Computed values

With r2SCAN, we obtain for Pt₁₂Al₃Sb (P4/mmm) an imaginary dielectric function ε_2 (interband only) at 3 eV of 21 and an imaginary dielectric function ε_2 (interband only) at 5 eV of 7.4.
With r2SCAN, we obtain for Ba₂AgZn₃In₄ (P4̄m2) an imaginary dielectric function ε_2 (interband only) at 0.5 eV of 51, an imaginary dielectric function ε_2 (interband only) at 0.75 eV of 31, an imaginary dielectric function ε_2 (interband only) at 1 eV of 25, an imaginary dielectric function ε_2 (interband only) at 1.25 eV of 22, an imaginary dielectric function ε_2 (interband only) at 1.5 eV of 23 and an imaginary dielectric function ε_2 (interband only) at 2 eV of 16.
Calculations on Ni₅Zn₂GaB₂ (P4/mbm) with r2SCAN yield an imaginary dielectric function ε_2 (interband only) at 3 eV of 7.3 and an imaginary dielectric function ε_2 (interband only) at 5 eV of 8.1.
With r2SCAN, we obtain for Zr₂Pd₂CuAuIn₂ (P4̄m2) an imaginary dielectric function ε_2 (interband only) at 3 eV of 13 and an imaginary dielectric function ε_2 (interband only) at 5 eV of 13.
With r2SCAN, we obtain for NiPdZnIn (F4̄3m) an imaginary dielectric function ε_2 (interband only) at 3 eV of 8.2 and an imaginary dielectric function ε_2 (interband only) at 5 eV of 11.
Calculations on Ru5Ga4Ge (P4/mmm) with r2SCAN yield an imaginary dielectric function ε_2 (interband only) at 0.5 eV of 31, an imaginary dielectric function ε_2 (interband only) at 0.75 eV of 9.1, an imaginary dielectric function ε_2 (interband only) at 1 eV of 4.7, an imaginary dielectric function ε_2 (interband only) at 1.25 eV of 2.8, an imaginary dielectric function ε_2 (interband only) at 1.5 eV of 5.4 and an imaginary dielectric function ε_2 (interband only) at 2 eV of 5.7.
Calculations on Y₃TaPd₁₂ (P4/mmm) with r2SCAN yield an imaginary dielectric function ε_2 (interband only) at 0.5 eV of 17, an imaginary dielectric function ε_2 (interband only) at 0.75 eV of 9.8, an imaginary dielectric function ε_2 (interband only) at 1 eV of 11, an imaginary dielectric function ε_2 (interband only) at 1.25 eV of 12, an imaginary dielectric function ε_2 (interband only) at 1.5 eV of 17 and an imaginary dielectric function ε_2 (interband only) at 2 eV of 31.
With r2SCAN, we obtain for La₂NiCu₃Ga₄ (P4̄m2) an imaginary dielectric function ε_2 (interband only) at 0.5 eV of 86, an imaginary dielectric function ε_2 (interband only) at 0.75 eV of 46, an imaginary dielectric function ε_2 (interband only) at 1 eV of 29, an imaginary dielectric function ε_2 (interband only) at 1.25 eV of 24, an imaginary dielectric function ε_2 (interband only) at 1.5 eV of 18 and an imaginary dielectric function ε_2 (interband only) at 2 eV of 15.
Calculations on Y₄Ir₂Ag (R3̄m) with r2SCAN yield an imaginary dielectric function ε_2 (interband only) at 0.5 eV of 37, an imaginary dielectric function ε_2 (interband only) at 0.75 eV of 23, an imaginary dielectric function ε_2 (interband only) at 1 eV of 16, an imaginary dielectric function ε_2 (interband only) at 1.25 eV of 19, an imaginary dielectric function ε_2 (interband only) at 1.5 eV of 17 and an imaginary dielectric function ε_2 (interband only) at 2 eV of 14.
Calculations on Pd₃PtCu₄ (P4/mmm) with r2SCAN yield an imaginary dielectric function ε_2 (interband only) at 3 eV of 11 and an imaginary dielectric function ε_2 (interband only) at 5 eV of 5.7.
With r2SCAN, we obtain for Pd₂CuAu (R3m) an imaginary dielectric function ε_2 (interband only) at 0.5 eV of 42, an imaginary dielectric function ε_2 (interband only) at 0.75 eV of 36, an imaginary dielectric function ε_2 (interband only) at 1 eV of 32, an imaginary dielectric function ε_2 (interband only) at 1.25 eV of 30, an imaginary dielectric function ε_2 (interband only) at 1.5 eV of 27 and an imaginary dielectric function ε_2 (interband only) at 2 eV of 18.
With r2SCAN, we obtain for La4Pd12In (Im-3m) an imaginary dielectric function ε_2 (interband only) at 3 eV of 17 and an imaginary dielectric function ε_2 (interband only) at 5 eV of 9.3.
With r2SCAN, we obtain for BaRh₆SiSb₃ (P6̄m2) an imaginary dielectric function ε_2 (interband only) at 0.5 eV of 40, an imaginary dielectric function ε_2 (interband only) at 0.75 eV of 32, an imaginary dielectric function ε_2 (interband only) at 1 eV of 23, an imaginary dielectric function ε_2 (interband only) at 1.25 eV of 24, an imaginary dielectric function ε_2 (interband only) at 1.5 eV of 27 and an imaginary dielectric function ε_2 (interband only) at 2 eV of 21.
With r2SCAN, we obtain for Ba₃Au₂In₉ (Immm) an imaginary dielectric function ε_2 (interband only) at 0.5 eV of 77, an imaginary dielectric function ε_2 (interband only) at 0.75 eV of 60, an imaginary dielectric function ε_2 (interband only) at 1 eV of 40, an imaginary dielectric function ε_2 (interband only) at 1.25 eV of 33, an imaginary dielectric function ε_2 (interband only) at 1.5 eV of 26 and an imaginary dielectric function ε_2 (interband only) at 2 eV of 24.
With r2SCAN, we obtain for AgPdSe4 (P2/m) an imaginary dielectric function ε_2 (interband only) at 3 eV of 10 and an imaginary dielectric function ε_2 (interband only) at 5 eV of 3.6.
With r2SCAN, we obtain for Ba2Au7As (P-4m2) an imaginary dielectric function ε_2 (interband only) at 3 eV of 8.6 and an imaginary dielectric function ε_2 (interband only) at 5 eV of 5.1.
With r2SCAN, we obtain for CrMn₂ZnN (P4/mmm) an imaginary dielectric function ε_2 (interband only) at 0.5 eV of 57, an imaginary dielectric function ε_2 (interband only) at 0.75 eV of 35, an imaginary dielectric function ε_2 (interband only) at 1 eV of 21, an imaginary dielectric function ε_2 (interband only) at 1.25 eV of 22, an imaginary dielectric function ε_2 (interband only) at 1.5 eV of 28 and an imaginary dielectric function ε_2 (interband only) at 2 eV of 18.
Calculations on VFe₂Ir (P4/mmm) with r2SCAN yield an imaginary dielectric function ε_2 (interband only) at 3 eV of 25 and an imaginary dielectric function ε_2 (interband only) at 5 eV of 7.7.
Calculations on Ba₂Au₅Al₅ (Amm2) with r2SCAN yield an imaginary dielectric function ε_2 (interband only) at 3 eV of 13 and an imaginary dielectric function ε_2 (interband only) at 5 eV of 5.4.
Calculations on Ca₃Ag₂Ga₄ (C2/m) with r2SCAN yield an imaginary dielectric function ε_2 (interband only) at 3 eV of 7.1 and an imaginary dielectric function ε_2 (interband only) at 5 eV of 5.9.
With r²SCAN+rVV10, we obtain for HgGeS (Pmmn) an imaginary dielectric function ε_2 (interband only) at 0.5 eV of 0.01, an imaginary dielectric function ε_2 (interband only) at 0.75 eV of 0.05, an imaginary dielectric function ε_2 (interband only) at 1 eV of 6.0, an imaginary dielectric function ε_2 (interband only) at 1.25 eV of 8.6, an imaginary dielectric function ε_2 (interband only) at 1.5 eV of 7.4 and an imaginary dielectric function ε_2 (interband only) at 2 eV of 22.
With r2SCAN, we obtain for Pt3Si (C2/m) an imaginary dielectric function ε_2 (interband only) at 0.5 eV of 60, an imaginary dielectric function ε_2 (interband only) at 0.75 eV of 46, an imaginary dielectric function ε_2 (interband only) at 1 eV of 35, an imaginary dielectric function ε_2 (interband only) at 1.25 eV of 31, an imaginary dielectric function ε_2 (interband only) at 1.5 eV of 30 and an imaginary dielectric function ε_2 (interband only) at 2 eV of 28.
Calculations on Sc5Rh6Zn (Immm) with r2SCAN yield an imaginary dielectric function ε_2 (interband only) at 0.5 eV of 74, an imaginary dielectric function ε_2 (interband only) at 0.75 eV of 53, an imaginary dielectric function ε_2 (interband only) at 1 eV of 49, an imaginary dielectric function ε_2 (interband only) at 1.25 eV of 35, an imaginary dielectric function ε_2 (interband only) at 1.5 eV of 22 and an imaginary dielectric function ε_2 (interband only) at 2 eV of 12.
Calculations on ordered Ba₀.₂₅Sr₀.₇₅Zn₂ (P3m1) with r2SCAN yield an imaginary dielectric function ε_2 (interband only) at 3 eV of 10 and an imaginary dielectric function ε_2 (interband only) at 5 eV of 4.4.